Simulation summary

crystal, space group, case, theory, result, measured
intermetallic Ti2Rh(001), I4/mmm, 14.5 Å thick, r2SCAN-L, average DOS within approximately ±0.2 eV of the Fermi level 1.197 states/eV per atom, -
La8RuIrPt2, P2/m, "neutral La vacancy (next to 1 Ir and 2 Pt), 24-atom cell, from the pure elements", DFT (r2SCAN), defect formation enthalpy ΔH_f 2.4 eV, -
intermetallic Co3PdNi(11-20), R3m, 5.1 Å thick, DFT (r2SCAN), average DOS within approximately ±0.2 eV of the Fermi level 0.828 states/eV per atom; spin polarisation of the electronic states near the Fermi level -54.21 %; largest on-site spin moment 2.081 Bohr magnetons, -
cadmium arsenide (CdAs2), P41212, "(001)-oriented surface, 20.6 Å thick", DFT (PBEsol), calculated band gap E_g 0.9 eV, bulk CdAs2 (I4122): band gap = 1.0 eV (298 K)